Computed values

Sn$_{2}$Pt$_{2}$Mg$_{3}$ (P6$_{3}$/mmc, No. 194), Ag$_\text{Mg}$ (11-fold site), substitution level 1/18 by r2SCAN => lattice constant a 4.469 Å, lattice constant c 16.19 Å, mean distance from the doped site to its 11 nearest neighbours 2.895 Å, change in volume per atom -0.297 %
Al$_{2}$NbHf$_{3}$C$_{2}$ (P3m1, No. 156) by HSE06 => density of states within about 0.4 eV of the Fermi level 0.247 states/eV per atom
Heusler SnNi$_{2}$Zr(110) surface, d$_{slab}$ = 8.8 Å by r2SCAN => density of states within about 0.2 eV of the Fermi level 0.735 states/eV per atom
AuSn4, (001) film, about 10 Å thick, with Sb for the outermost Sn by PBEsol => density of states within about 0.2 eV of the Fermi level 0.345 states/eV per atom